Simulation summary

Within LDA + Kubo-Greenwood on PBEsol geometries, randomly located aluminum vacancy defects (V_Al) in ruthenium aluminide (RuAl) (#221) (c = 6.1/100 per lattice site, or 12% relative to Al sites only, static ions, directional average) (remark: not checked against measurements; run without spin, though such a defect may be magnetic) is found to have a ρ0 of 38.6 micro-ohm cm and a residual resistivity per unit defect concentration of 6.3 μΩ cm per % of sites.

Within LDA + Kubo-Greenwood on PBEsol geometries, amorphous Mo3Al (melt-quenched, atoms at rest) (remark: the same calculation in r2SCAN missed its lab check on glasses; a learned potential made the glass) is found to have a ρ_res of 129 micro-ohm cm.